{"formula": "CaAuF5", "sg": "P-1", "case": "biaxially strained by +0.5% in the (001) plane", "xc": "PBEsol", "volume [A^3/atom]": 17.6}
{"formula": "SrSbBiO6", "sg": "P312", "case": "-1.5% strain applied along the [11-20] axis", "xc": "r2SCAN", "volume [A^3/atom]": 15.2}
{"formula": "Au4SnSiBi4", "sg": "Pm", "case": "+1.5% biaxial strain in the (001) plane", "xc": "PET-MAD-S 1.6 (machine-learned potential)", "volume [A^3/atom]": 26.0}
{"formula": "Mg2YIr2", "sg": "I4/mmm", "xc": "MACE-MPA-0 (machine-learned potential)", "volume [A^3/atom]": 20.0}
{"formula": "Ni3CuSn2", "sg": "P6/mmm", "xc": "LDA", "volume [A^3/atom]": 15.1}
{"formula": "IrCo3Si4", "sg": "R3", "xc": "PET-OMAD-S (machine-learned potential)", "volume [A^3/atom]": 11.3}
{"formula": "ZrRuRhGa", "sg": "F-43m", "xc": "HISS", "volume [A^3/atom]": 15.1}
{"formula": "TaTiFe4", "sg": "F-43m", "xc": "SevenNet-0 (machine-learned potential)", "volume [A^3/atom]": 12.8}